Relaxed structures from a DFT study of interstitial Zn at the Ga core of the Frank partial of vacancy type in GaAs (F-43m)

They can include metastable forms and reference structures, such as a clean host or a free molecule. Learned potentials proposed many of the starting structures, and made any amorphous part.

The defect in the dipole's cell (As308Ga308Zn, charge -2), relaxed in r2SCAN:
617
Lattice="21.3215 -21.2769 -1.8854 20.0624 21.2769 1.9412 0 0 16.0337" pbc="T T T"
As 23.971 -11.869 0.046
Ga 26.291 -11.024 0.026
As 26.301 -8.566 0.032
Ga 28.548 -7.566 0.009
As 33.09 -7.509 0.043
Ga 7.859 -6.634 0.037
As 28.504 -5.152 0.034
Ga 24.016 -4.516 0.046
As 7.909 -4.165 0.026
As 35.281 -3.746 0.045
Ga 10.272 -3.612 -0.037
Ga 3.348 -2.956 0.024
Ga 26.469 -1.246 0.031
As 3.495 -0.471 0.037
As 37.707 -0.357 0.041
As 19.103 -18.344 0.083
Ga 21.486 -17.58 0.087
As 21.581 -15.116 0.067
Ga 23.937 -14.332 0.055
Ga 16.948 -14.091 0.07
As 17.002 -11.626 0.065
Ga 19.347 -10.942 0.06
Ga 12.425 -10.398 0.071
As 19.381 -8.493 0.059
As 12.44 -7.942 0.084
Ga 21.704 -7.745 0.05
Ga 14.809 -7.387 0.054
Ga 35.273 -6.277 0.051
As 21.714 -5.301 0.052
As 14.841 -4.957 0.056
Ga 17.188 -4.33 0.062
Ga 30.597 -3.904 0.107
Ga 37.633 -2.855 0.05
As 24.15 -2.087 0.053
As 17.235 -1.913 0.083
Ga 19.549 -1.178 0.062
Ga 12.697 -0.593 0.088
Ga 14.957 2.107 0.211
As 12.599 1.738 0.865
Ga 9.474 7.563 1.783
As 7.356 6.184 1.935
As 14.1 7.634 1.921
As 9.533 10.017 1.871
As 16.31 11.014 1.946
Ga 11.7 11.296 1.919
Ga 27.456 -14.285 2.031
As 27.472 -11.786 2.037
Ga 29.687 -10.621 2.009
As 29.761 -8.165 2.028
Ga 25.148 -7.762 2.039
As 8.951 -7.558 2.048
As 25.138 -5.319 2.05
As 4.501 -3.834 2.026
Ga 6.888 -3.162 2.028
Ga 22.984 -1.256 2.035
As 7.169 -0.649 2.017
As 34.073 -0.306 2.037
Ga 4.81 0.32 2.015
Ga 38.946 0.45 2.042
Ga 31.91 1.059 2.048
As 22.983 1.175 2.038
Ga 25.3 1.938 2.031
As 4.964 2.821 2.005
As 32.176 3.534 2.025
Ga 7.371 3.61 2.013
Ga 34.557 4.05 2.018
As 25.308 4.351 2.013
As 18.541 4.518 2.037
Ga 27.654 4.929 2.002
Ga 20.831 5.297 2.019
As 34.658 6.536 2.006
As 27.721 7.366 1.993
As 20.847 7.737 1.986
Ga 30.097 7.881 2
Ga 23.163 8.474 1.988
Ga 16.341 8.572 1.959
As 30.117 10.337 1.993
As 23.186 10.92 1.975
Ga 25.524 11.604 1.981
Ga 18.613 11.859 1.959
As 25.558 14.053 1.971
As 18.636 14.315 1.95
Ga 20.974 15.101 1.96
As 21.042 17.561 1.953
As 22.675 -18.407 2.097
Ga 17.932 -17.495 2.088
As 25.115 -15.146 2.062
As 18.059 -15.012 2.075
Ga 20.417 -14.278 2.072
As 20.476 -11.815 2.063
As 13.541 -11.331 2.065
Ga 22.811 -11.043 2.052
Ga 15.894 -10.714 2.069
As 22.838 -8.588 2.052
As 15.917 -8.263 2.069
Ga 18.266 -7.622 2.063
Ga 11.302 -6.959 2.058
Ga 31.919 -6.832 2.051
As 18.289 -5.187 2.067
As 11.316 -4.476 2.064
Ga 20.604 -4.453 2.056
Ga 27.393 -4.38 2.063
As 31.929 -4.346 2.082
Ga 13.726 -4.114 2.061
Ga 34.06 -2.957 2.05
As 20.674 -2.018 2.052
As 27.627 -1.966 2.115
As 13.696 -1.72 2.068
Ga 16.074 -1.081 2.074
As 16.256 1.309 2.087
Ga 18.524 2.088 2.055
Ga 13.999 5.243 2.123
As 11.572 4.735 2.53
As 12.744 1.495 3.38
As 10.85 6.871 3.658
Ga 29.544 -1.697 3.786
Ga 12.906 8.252 3.906
As 12.904 10.677 3.929
As 15.153 14.236 3.941
As 17.504 17.593 3.942
As 19.968 20.875 3.942
Ga 26.275 -11.033 4.043
As 26.285 -8.577 4.045
As 12.441 -7.932 4.038
Ga 28.523 -7.58 4.029
As 33.097 -7.514 4.05
As 28.521 -5.19 4.046
Ga 3.349 -2.959 4.023
Ga 26.294 -1.294 4.042
Ga 19.546 -1.17 4.046
As 3.501 -0.475 3.994
As 37.717 -0.358 4.049
Ga 1.16 0.396 3.989
As 30.522 0.506 3.986
Ga 35.36 0.501 4.034
As 26.364 1.106 4.04
Ga 21.861 2.012 4.043
Ga 15.043 2.1 4.023
As 8.551 2.615 4.041
As 35.619 3.043 4.025
Ga 3.742 3.654 3.99
As 28.732 4.114 4.022
As 21.918 4.449 4.029
Ga 31.119 4.503 4.035
Ga 24.23 5.184 4.032
Ga 17.437 5.337 4.041
As 31.2 6.959 4.01
Ga 33.569 7.483 4.015
As 24.272 7.618 3.993
As 17.442 7.77 3.983
Ga 26.611 8.275 3.979
Ga 19.738 8.579 3.992
As 26.637 10.711 3.979
As 19.749 11.028 3.97
Ga 29.009 11.259 3.994
Ga 15.134 11.758 3.95
Ga 22.075 11.792 3.977
As 22.117 14.25 3.967
Ga 24.469 14.969 3.977
Ga 17.466 15.124 3.952
Ga 19.868 18.397 3.952
As 19.102 -18.346 4.098
Ga 21.485 -17.584 4.102
As 21.577 -15.12 4.08
Ga 23.932 -14.339 4.07
Ga 16.936 -14.107 4.077
As 23.96 -11.875 4.059
As 16.996 -11.641 4.069
Ga 19.341 -10.951 4.068
Ga 12.429 -10.387 4.053
As 19.374 -8.503 4.066
Ga 21.697 -7.757 4.057
Ga 14.806 -7.368 4.079
Ga 7.851 -6.63 4.053
Ga 35.282 -6.276 4.057
As 21.698 -5.317 4.06
As 14.83 -4.932 4.088
Ga 23.996 -4.539 4.054
Ga 17.183 -4.327 4.071
As 7.893 -4.158 4.057
Ga 30.573 -3.854 4.052
As 35.293 -3.747 4.051
Ga 37.642 -2.855 4.06
As 24.021 -2.11 4.071
As 17.233 -1.909 4.058
Ga 12.7 -0.789 4.128
Ga 8.242 0.115 4.143
As 19.558 1.261 4.085
As 15.175 4.491 4.084
Ga 10.261 -3.638 4.17
Ga 11.027 3.087 4.246
As 10.344 -1.22 4.81
Ga 28.582 1.811 4.754
Ga 9.557 7.325 5.782
As 9.595 9.868 5.828
As 7.344 6.147 5.897
As 14.001 7.501 5.939
Ga 11.698 11.277 5.929
Ga 27.49 -14.308 6.045
As 27.487 -11.804 6.034
Ga 29.718 -10.671 5.958
As 29.777 -8.2 6.005
Ga 25.149 -7.752 6.049
Ga 31.908 -6.809 6.033
Ga 27.414 -4.36 6.036
As 31.913 -4.304 6.037
As 4.464 -3.849 6.036
As 27.727 -1.943 5.997
As 34.118 -0.335 6.04
Ga 4.66 0.34 6.025
Ga 31.909 0.886 5.989
As 22.934 1.167 6.046
Ga 25.224 1.899 6.033
As 4.947 2.822 5.994
As 32.152 3.432 6.009
Ga 7.37 3.602 6.013
Ga 34.523 4.017 6.028
As 25.342 4.333 6.019
Ga 27.676 5.05 6.014
Ga 20.816 5.286 6.035
As 34.645 6.511 6.02
As 27.707 7.454 6
As 20.86 7.729 5.993
Ga 30.099 7.896 6.01
Ga 16.254 8.503 5.978
Ga 23.172 8.475 5.996
As 30.123 10.349 6
As 23.187 10.919 5.983
As 16.287 10.966 5.96
Ga 25.53 11.584 5.99
Ga 18.593 11.836 5.971
As 25.557 14.039 5.984
As 18.627 14.3 5.96
Ga 20.967 15.093 5.967
As 21.041 17.556 5.957
As 22.686 -18.407 6.109
Ga 17.913 -17.497 6.097
As 25.133 -15.148 6.071
As 18.053 -15.012 6.084
Ga 20.41 -14.278 6.08
As 20.474 -11.814 6.073
As 13.529 -11.311 6.07
Ga 22.808 -11.04 6.063
Ga 15.89 -10.729 6.073
As 22.839 -8.583 6.061
As 15.916 -8.284 6.071
As 8.964 -7.565 6.054
Ga 18.261 -7.63 6.071
Ga 11.35 -7.088 6.071
As 25.151 -5.306 6.051
As 18.279 -5.197 6.073
As 11.402 -4.66 6.078
Ga 20.592 -4.462 6.064
Ga 13.738 -4.011 6.095
Ga 6.829 -3.163 6.059
Ga 34.077 -2.954 6.053
As 20.615 -2.028 6.068
As 13.845 -1.567 6.135
Ga 22.917 -1.262 6.064
Ga 16.195 -1.039 6.08
As 6.919 -0.633 6.079
Ga 38.963 0.447 6.054
As 16.056 1.362 6.13
Ga 18.39 2.102 6.075
As 18.513 4.529 6.065
Ga 13.904 5.056 6.072
As 12.106 3.42 6.381
Ga 28.606 1.808 7.219
As 10.376 -1.183 7.337
Ga 29.747 -1.661 7.805
As 10.702 6.853 7.839
Ga 12.837 8.178 7.935
As 12.884 10.633 7.939
As 19.999 20.877 7.949
Ga 26.286 -11.034 8.042
As 26.293 -8.578 8.047
Ga 28.544 -7.605 8.023
As 28.506 -5.199 8.038
Ga 24.004 -4.526 8.05
As 7.909 -4.166 8.043
Ga 30.578 -3.918 8.045
Ga 10.272 -3.613 7.98
Ga 3.348 -2.956 8.042
As 24.085 -2.097 8.033
Ga 26.384 -1.278 8
Ga 8.329 0.211 7.958
Ga 1.157 0.396 8.03
As 30.563 0.578 7.995
As 26.399 1.119 8.009
As 19.565 1.256 8.05
As 8.581 2.822 8.04
As 35.602 3.036 8.039
Ga 3.762 3.653 8
As 28.74 4.106 7.991
As 21.926 4.448 8.035
Ga 31.133 4.48 8.027
Ga 24.235 5.182 8.008
As 31.199 6.947 8.003
Ga 33.56 7.496 8.018
As 24.27 7.616 8.006
As 17.452 7.769 7.978
Ga 26.612 8.265 8.024
Ga 19.746 8.576 7.987
As 26.634 10.703 8.004
As 19.75 11.024 7.976
Ga 29.003 11.257 8.002
Ga 15.113 11.744 7.954
Ga 22.074 11.787 7.985
As 15.146 14.229 7.952
As 22.109 14.243 7.975
Ga 24.456 14.958 7.982
Ga 17.462 15.121 7.961
As 17.507 17.593 7.954
Ga 19.875 18.399 7.961
As 19.098 -18.347 8.099
Ga 21.481 -17.582 8.103
As 21.578 -15.118 8.083
Ga 23.934 -14.336 8.072
Ga 16.942 -14.093 8.087
As 23.967 -11.874 8.063
As 17 -11.628 8.081
Ga 19.345 -10.944 8.076
Ga 12.423 -10.399 8.086
As 19.378 -8.496 8.074
As 12.438 -7.943 8.1
Ga 21.7 -7.75 8.065
As 33.073 -7.48 8.052
Ga 14.807 -7.389 8.07
Ga 7.859 -6.635 8.054
Ga 35.27 -6.272 8.065
As 21.704 -5.307 8.064
As 14.838 -4.958 8.073
Ga 17.184 -4.331 8.08
As 35.28 -3.75 8.067
Ga 37.632 -2.857 8.068
As 17.221 -1.914 8.103
Ga 19.529 -1.175 8.083
Ga 12.699 -0.596 8.107
As 3.495 -0.471 8.054
As 37.715 -0.36 8.052
Ga 35.35 0.487 8.074
Ga 21.867 2.012 8.053
As 15.119 4.505 8.114
Ga 17.394 5.339 8.075
Ga 14.959 2.103 8.23
Ga 10.729 4.351 8.154
As 12.601 1.735 8.883
Ga 9.474 7.564 9.801
As 14.102 7.63 9.936
As 9.533 10.018 9.893
Ga 11.692 11.317 9.926
Ga 27.454 -14.289 10.048
Ga 29.681 -10.629 10.031
As 29.757 -8.175 10.047
Ga 27.384 -4.381 10.036
As 4.5 -3.834 10.044
Ga 6.888 -3.162 10.045
As 27.612 -1.972 10.011
Ga 22.973 -1.255 10.042
As 7.169 -0.649 10.034
Ga 4.809 0.319 10.032
Zn 31.927 0.999 10.017
Ga 25.322 1.933 10.032
As 4.964 2.82 10.022
As 32.147 3.477 10.025
Ga 7.37 3.61 10.03
Ga 34.505 4.045 10.031
As 25.309 4.346 10.027
Ga 27.66 4.905 10.024
Ga 20.834 5.295 10.039
As 7.356 6.183 9.952
As 34.654 6.532 10.021
As 27.724 7.349 10.01
As 20.848 7.736 10.005
Ga 30.098 7.877 10.007
Ga 23.164 8.472 10.008
Ga 16.342 8.573 9.976
As 30.115 10.334 10.004
As 23.187 10.919 9.993
As 16.311 11.014 9.964
Ga 25.526 11.602 9.998
Ga 18.614 11.859 9.976
As 25.558 14.052 9.988
As 18.637 14.315 9.968
Ga 20.974 15.101 9.978
As 21.042 17.561 9.972
As 22.673 -18.408 10.112
Ga 17.919 -17.496 10.099
As 25.113 -15.148 10.079
As 18.059 -15.012 10.089
Ga 20.416 -14.279 10.088
As 20.476 -11.815 10.079
As 27.468 -11.791 10.054
As 13.543 -11.324 10.08
Ga 22.811 -11.044 10.069
Ga 15.895 -10.71 10.084
As 22.837 -8.59 10.067
As 15.918 -8.26 10.085
Ga 25.146 -7.765 10.055
As 8.951 -7.561 10.065
Ga 18.267 -7.62 10.079
Ga 11.302 -6.96 10.075
Ga 31.89 -6.819 10.068
As 25.133 -5.322 10.054
As 18.289 -5.186 10.083
As 11.317 -4.476 10.081
Ga 20.605 -4.453 10.071
As 31.893 -4.319 10.073
Ga 13.726 -4.115 10.079
Ga 34.061 -2.911 10.06
As 20.666 -2.017 10.065
As 13.698 -1.72 10.089
Ga 16.076 -1.082 10.1
As 34.073 -0.328 10.052
Ga 38.944 0.446 10.062
As 22.997 1.175 10.05
As 16.259 1.307 10.108
Ga 18.527 2.086 10.077
As 18.543 4.517 10.057
Ga 14 5.241 10.14
Ga 30.293 -1.647 10.439
As 11.572 4.735 10.546
As 12.744 1.495 11.398
As 10.85 6.871 11.676
Ga 12.904 8.256 11.914
As 12.901 10.683 11.932
Ga 28.528 -7.548 12.041
As 28.507 -5.146 12.047
Ga 3.347 -2.959 12.04
Ga 26.348 -1.285 12.008
As 3.499 -0.475 12.011
Ga 1.157 0.395 12.007
Ga 35.352 0.485 12.031
Ga 15.043 2.101 12.042
As 35.608 3.041 12.029
Ga 3.74 3.652 12.007
As 21.924 4.444 12.048
Ga 31.132 4.515 12.001
As 31.198 6.97 12.021
Ga 33.568 7.491 12.023
As 24.275 7.611 12.01
As 17.442 7.771 12
Ga 26.615 8.268 11.992
Ga 19.739 8.58 12.01
As 26.638 10.707 11.995
As 19.749 11.029 11.988
Ga 29.01 11.256 12.008
Ga 15.132 11.761 11.965
Ga 22.075 11.792 11.994
As 15.149 14.238 11.957
As 22.117 14.25 11.984
Ga 24.469 14.969 11.994
Ga 17.462 15.124 11.969
As 17.499 17.593 11.962
Ga 19.864 18.397 11.97
As 19.967 20.874 11.959
As 19.101 -18.345 12.109
Ga 21.484 -17.584 12.117
As 21.578 -15.119 12.096
Ga 23.933 -14.337 12.087
Ga 16.951 -14.089 12.09
As 23.962 -11.872 12.076
As 17.005 -11.627 12.085
Ga 26.277 -11.026 12.059
Ga 19.349 -10.942 12.084
Ga 12.432 -10.384 12.069
As 26.292 -8.566 12.062
As 19.38 -8.495 12.082
As 12.443 -7.929 12.056
Ga 21.703 -7.75 12.073
As 33.094 -7.527 12.051
Ga 14.809 -7.366 12.096
Ga 7.852 -6.632 12.069
Ga 35.271 -6.278 12.072
As 21.707 -5.309 12.074
As 14.834 -4.929 12.106
Ga 24.005 -4.525 12.061
Ga 17.187 -4.325 12.09
As 7.893 -4.159 12.074
Ga 30.569 -3.827 12.108
As 35.274 -3.752 12.062
Ga 37.626 -2.857 12.077
As 24.059 -2.097 12.051
As 17.247 -1.908 12.082
Ga 19.565 -1.172 12.073
Ga 12.701 -0.789 12.147
As 37.715 -0.359 12.07
As 30.551 0.555 12.054
As 26.385 1.111 12.052
As 19.569 1.259 12.104
Ga 21.876 2.006 12.06
As 8.55 2.615 12.057
As 28.746 4.099 12.052
As 15.176 4.492 12.102
Ga 24.236 5.175 12.05
Ga 17.437 5.338 12.058
Ga 10.262 -3.638 12.187
Ga 8.242 0.115 12.159
Ga 11.027 3.087 12.262
As 10.345 -1.22 12.827
Ga 28.599 1.793 12.811
Ga 30.031 -1.613 13.143
Ga 9.558 7.326 13.801
As 9.595 9.867 13.848
As 7.344 6.147 13.914
Ga 11.7 11.275 13.936
Ga 29.711 -10.662 13.974
As 29.768 -8.193 14.022
As 27.577 -1.981 13.997
Ga 4.66 0.34 14.041
Ga 31.959 1.024 14.04
Ga 25.239 1.889 14.049
As 4.947 2.822 14.011
As 32.182 3.528 14.016
Ga 7.37 3.603 14.03
Ga 34.554 4.055 14.031
As 25.352 4.327 14.039
Ga 27.684 5.052 14.025
As 34.662 6.54 14.032
As 13.998 7.507 13.951
As 27.709 7.456 14.019
As 20.861 7.728 14.009
Ga 30.102 7.899 14.022
Ga 16.252 8.506 13.993
Ga 23.174 8.472 14.011
As 30.125 10.352 14.018
As 23.188 10.917 13.999
As 16.284 10.969 13.975
Ga 25.531 11.583 14.004
Ga 18.591 11.838 13.987
As 25.557 14.039 14
As 18.625 14.301 13.976
Ga 20.965 15.093 13.984
As 21.039 17.556 13.974
As 22.687 -18.406 14.124
Ga 17.926 -17.493 14.11
As 25.133 -15.147 14.088
As 18.057 -15.008 14.099
Ga 20.414 -14.277 14.097
Ga 27.489 -14.307 14.061
As 20.474 -11.813 14.089
As 27.485 -11.802 14.051
As 13.535 -11.303 14.088
Ga 22.807 -11.042 14.081
Ga 15.896 -10.722 14.09
As 22.834 -8.588 14.078
As 15.922 -8.278 14.088
Ga 25.142 -7.763 14.066
As 8.966 -7.564 14.072
Ga 18.267 -7.624 14.088
Ga 11.352 -7.087 14.088
Ga 31.922 -6.861 14.055
As 25.129 -5.322 14.069
As 18.289 -5.191 14.091
As 11.404 -4.659 14.095
Ga 20.605 -4.457 14.082
Ga 27.381 -4.389 14.052
As 31.915 -4.398 14.09
Ga 13.74 -4.009 14.112
As 4.464 -3.849 14.052
Ga 6.829 -3.163 14.075
Ga 34.042 -2.984 14.067
As 20.664 -2.025 14.09
Ga 22.986 -1.271 14.085
Ga 16.2 -1.039 14.099
As 6.919 -0.633 14.095
As 34.105 -0.333 14.05
Ga 38.958 0.447 14.07
As 22.949 1.161 14.067
As 16.059 1.363 14.146
Ga 18.394 2.102 14.09
As 18.514 4.528 14.081
Ga 13.902 5.061 14.086
Ga 20.817 5.284 14.051
As 13.849 -1.566 14.153
As 12.107 3.421 14.396
Ga 28.607 1.824 15.282
As 10.376 -1.183 15.353
Ga 30.279 -1.641 15.518
As 10.704 6.85 15.856
Ga 8.329 0.212 15.975
Ga 1.158 0.397 16.046
As 35.613 3.048 16.044
Ga 3.762 3.654 16.016
As 28.75 4.127 16.017
Ga 31.138 4.51 16.025
Ga 24.237 5.179 16.023
As 31.206 6.968 16.03
Ga 33.571 7.506 16.032
As 24.271 7.614 16.022
As 17.45 7.771 15.993
Ga 12.837 8.179 15.951
Ga 26.609 8.272 16.038
Ga 19.745 8.576 16.002
As 12.882 10.633 15.952
As 26.634 10.708 16.02
As 19.749 11.025 15.992
Ga 29.004 11.257 16.02
Ga 15.111 11.744 15.972
Ga 22.073 11.787 16
As 15.142 14.23 15.966
As 22.108 14.243 15.991
Ga 24.455 14.958 15.997
Ga 17.458 15.122 15.977
As 17.501 17.593 15.968
Ga 19.871 18.399 15.977
As 19.996 20.878 15.969
Ga 35.345 0.503 16.057
As 30.62 0.633 16.075
As 26.403 1.14 16.056
As 19.567 1.254 16.064
Ga 21.868 2.009 16.066
As 8.581 2.822 16.057
As 21.927 4.445 16.05
As 15.116 4.509 16.129
Ga 17.392 5.341 16.09
Ga 10.731 4.347 16.172
